DFT results

Ni substituting for Si at the coincidence interface of Si-terminated NiSi2(111) with N-terminated TiN(111), one antisite atom per 0.88 nm², matched at 7:12 surface cells, rotated by 10.9°, TiN strained by -2.8% and -2.8% by r2SCAN meta-GGA (remark: not checked against measurements; an idealized interface, with no sites tried inside the TiN) → energy change on moving the solute from a substitutional site in bulk NiSi2 to the most stable segregation site 0.68 eV
substitutional P at a Si site of the coincidence interface joining Si-terminated NiSi2(111) to O-terminated alpha-quartz SiO2(0001), most open Si site, solute density 1/0.88 nm⁻², coincidence cell 7:4, twist 19.1°, ε(SiO2) = 2.4%, 2.4% by r2SCAN meta-GGA (remark: not checked against measurements; an idealized interface, with no sites tried inside the SiO2; the partner has distorted) → segregation energy relative to a substitutional site in bulk NiSi2 (negative = favorable segregation) -0.85 eV